DFT results

HSE06 ΔSCF on r²SCAN+rVV10 geometries run on dried a-SiO2 slab with a free OH coverage of 1.4 nm⁻² and strained Si exposed at the surface, Sn atom (bonded to 4 N, and to O of the surface) of intact adsorbed Sn(NMe2)4, coverage 0.69 per nm² (remark: its lab check passed, but had no case like this; one small patch, and a learned potential made the glass; the surface is metastable, as it has a lower form; its calibration, in a metal, may not carry over) finished: Sn 3d5/2 BE (vs. E_vac of the adsorbate-free surface, one-point calibration to experiment) = 493.03 eV